First-principles data

| Crystal | Symmetry | System | Functional | Result |
|---|---|---|---|---|
| CH<sub>3</sub>F<sub>2</sub>NOS | #2 | +2% biaxial strain in the (100) plane, other dimensions held | HSE06+D3 | calculated smallest direct gap 7.007 eV; energy relative to the unstrained cell -0.061 meV/atom; mean in-plane stress, positive in tension 0.374 GPa |
| YPt<sub>2</sub>B<sub>2</sub>C (yttrium platinum borocarbide) | #139 | - | HSE06 | energy of formation -0.73 eV/atom |
| Cd3S2Te | Cm | +4.5% biaxial strain in the (001) plane, other dimensions held | r²SCAN | mean electron mass 0.11 m_e |
| Cd2 Mg1 Se5 Sn2 | #166 | R-3m order with 20% unlike pairs | PBEsol | volume 23.5 Å³/atom |